First-principles data

amorphous ternary oxide containing gallium and zinc in a mole ratio of 5 to 1, Ga atom (bonded to 4 O; 3.28 Å from the defect) at an O vacancy (charge +2; the missing O was bonded to 2 Ga and 1 Zn; nearest metals Ga at 2.1 Å, Ga at 2.5 Å, Zn at 2.6 Å, Ga at 2.9 Å and Ga at 3.3 Å) | LAK on r2SCAN geometries (remark: such values missed their lab check; a learned potential made the glass; includes a lasting rearrangement of the glass) | gallium-71 quadrupolar coupling C_Q: 18.2 MHz